First-principles data

palladium adatom on tantalum (100) by r2SCAN+rVV10 => nearest-neighbor Ta distance at the lowest-energy site 2.72 Å, zad − z_top(clean) at the lowest-energy site 1.57 Å, atoms-in-molecules (AIM) charge at the lowest-energy site -0.98 e, abs(ms) of the adatom from Hirshfeld partitioning, lowest-energy adsorption site 0.00 μB